Relaxed structures from a DFT study of In on Ga's site next to Mn on Ga's site in GaN (P63mc)

They can include metastable forms, forms that only their symmetry keeps from distorting, and reference structures, such as a clean host or a free molecule. Many lattices were held, and may come from another functional. Learned potentials proposed many of the starting structures, and made any amorphous part.

A supercell with the defect (76 Ga, 1 In, 1 Mn and 78 N atoms, charge +2, net moment 2 μB), relaxed in HSE06:
156
Lattice="11.1438 -2.7574 5.1846 -1.592 -8.2721 10.3692 6.3679 -5.5148 -10.3692" pbc="T T T"
N 7.961 -6.432 -8.416
Ga 6.364 -7.349 -7.782
N 9.543 -7.356 -5.819
N 12.707 -7.354 -5.827
N 6.363 -7.345 -5.824
N 4.769 -4.602 -5.794
Ga 6.372 -9.189 -5.231
Ga 4.769 -6.439 -5.18
Ga 7.958 -6.441 -5.178
Ga 11.13 -6.434 -5.184
N 6.379 -9.185 -3.267
N 9.547 -9.192 -3.217
N 12.732 -9.191 -3.229
N 15.915 -9.189 -3.231
N 4.781 -6.445 -3.211
N 7.957 -6.439 -3.211
N 11.141 -6.433 -3.231
N 3.186 -3.684 -3.224
N 6.369 -3.675 -3.233
Ga 4.792 -10.08 -2.675
Ga 7.951 -10.103 -2.648
Ga 11.146 -10.115 -2.599
Ga 14.322 -10.114 -2.595
Ga 6.372 -7.364 -2.644
Ga 12.731 -7.355 -2.592
Ga 15.893 -7.369 -2.552
Ga 9.56 -7.349 -2.595
Ga 4.781 -4.594 -2.598
Ga 7.959 -4.589 -2.601
N 6.497 -12.942 -0.692
N 11.119 -10.109 -0.639
N 14.319 -10.111 -0.635
N 7.85 -10.046 -0.599
N 4.892 -9.899 -0.641
N 6.387 -7.452 -0.594
N 12.735 -7.354 -0.638
N 3.17 -7.327 -0.641
N 9.559 -7.35 -0.639
N 4.797 -4.621 -0.641
N 7.951 -4.613 -0.644
N 11.145 -4.598 -0.646
N 3.209 -1.865 -0.642
In 4.784 -11.978 0.002
Ga 7.989 -11.996 0.02
Ga 11.16 -11.947 0.007
Ga 14.326 -11.947 -0.011
Mn 6.384 -9.155 -0.01
Ga 9.581 -9.155 0.02
Ga 12.731 -9.187 -0.002
Ga 4.735 -6.423 0.021
Ga 8.015 -6.417 0.022
Ga 11.161 -6.425 0.003
Ga 14.324 -6.435 0.011
Ga 3.194 -3.691 0
Ga 6.372 -3.675 0.003
Ga 9.557 -3.682 -0.009
Ga 1.62 -0.966 -0.001
N 6.364 -9.188 1.808
N 9.552 -3.689 1.939
N 9.546 -14.704 1.95
N 7.961 -11.952 1.954
N 11.15 -11.947 1.96
N 14.33 -11.944 1.96
N 3.185 -9.185 1.956
N 9.552 -9.188 1.953
N 12.732 -9.189 1.951
N 1.589 -6.434 1.957
N 4.772 -6.435 1.954
N 7.966 -6.436 1.953
N 11.143 -6.435 1.954
N 3.187 -3.679 1.951
N 6.368 -3.678 1.953
N 4.778 -11.949 2.098
Ga 6.384 -12.888 2.639
Ga 9.567 -12.877 2.599
Ga 12.739 -12.874 2.589
Ga 4.737 -10.113 2.625
Ga 7.998 -10.133 2.585
Ga 11.154 -10.113 2.597
Ga 14.317 -10.102 2.588
Ga 12.736 -7.35 2.595
Ga 3.173 -7.343 2.607
Ga 6.369 -7.306 2.586
Ga 9.563 -7.347 2.607
Ga 1.592 -4.592 2.586
Ga 4.775 -4.583 2.598
Ga 7.959 -4.587 2.596
Ga 11.145 -4.596 2.59
Ga 3.184 -1.842 2.593
Ga 6.36 -1.838 2.59
N 14.207 -15.682 4.493
N 9.56 -12.864 4.548
N 12.768 -12.868 4.549
N 1.599 -10.114 4.546
N 7.949 -10.105 4.521
N 11.141 -10.111 4.546
N 3.183 -7.353 4.549
N 6.365 -7.37 4.519
N 9.553 -7.355 4.549
N 12.735 -7.346 4.548
N 1.597 -4.595 4.541
N 4.773 -4.6 4.548
N 7.941 -4.617 4.543
N 11.143 -4.59 4.546
N 6.381 -12.874 4.577
N 4.785 -10.095 4.551
Ga 12.692 -14.716 5.188
Ga 4.778 -11.951 5.183
Ga 7.968 -11.947 5.193
Ga 11.148 -11.946 5.188
Ga 14.286 -11.879 5.211
Ga 3.179 -9.187 5.193
Ga 6.371 -9.191 5.199
Ga 9.55 -9.191 5.184
Ga 12.712 -9.171 5.191
Ga 1.594 -6.43 5.173
Ga 4.776 -6.436 5.181
Ga 7.956 -6.445 5.184
Ga 11.143 -6.429 5.189
Ga 3.185 -3.678 5.181
Ga 6.361 -3.678 5.185
Ga 9.526 -3.708 5.184
N 12.735 -14.708 7.14
N 7.962 -11.945 7.142
N 11.149 -11.948 7.138
N 3.185 -9.189 7.142
N 6.372 -9.191 7.142
N 9.55 -9.195 7.135
N 1.605 -6.422 7.138
N 4.783 -6.435 7.132
N 7.958 -6.437 7.135
N 11.142 -6.432 7.143
Ga 0.03 -7.378 7.743
Ga 9.554 -12.867 7.773
Ga 12.726 -12.876 7.783
Ga 1.597 -10.118 7.775
Ga 4.777 -10.11 7.775
Ga 7.962 -10.109 7.784
Ga 11.139 -10.11 7.78
Ga 3.198 -7.352 7.771
Ga 6.371 -7.353 7.777
Ga 9.549 -7.356 7.771
N 4.778 -10.114 9.727
N 7.96 -10.113 9.74
N 11.143 -10.11 9.74
N 9.549 -7.358 9.734
N 3.206 -7.336 9.728
N 6.371 -7.35 9.73
Ga 11.146 -11.956 10.36
Ga 3.191 -9.196 10.366
Ga 6.364 -9.189 10.361
Ga 9.552 -9.195 10.372
N 11.148 -11.964 12.309
N 6.355 -9.186 12.31
N 9.556 -9.186 12.362
Ga 7.928 -10.126 12.927
